C dangling-bond center (C occupying an outermost-layer Si site, three back bonds to C) near the interface in model 4 of SiO$_{2}$ on the (0001) and (000-1) faces of 4H-SiC, 0.9 Å into the 4H-SiC from interface 1, the Si face, (0001), of 4H-SiC against SiO2, total charge 0, reaction: C• + H2 → C-H + H | HSE06 (remark: one path at one site in one model; this method missed its lab check) | IS energy referenced to the separated reactants, neutral dangling bond and gas-phase H$_{2}$ 0.20 eV | TS energy referenced to the separated reactants, neutral dangling bond and gas-phase H$_{2}$ 0.76 eV | energy of the reaction-path end point relative to the neutral dangling bond and H$_{2}$ at infinite separation 0.58 eV | reaction energy for infinitely separated reactants and products 0.45 eV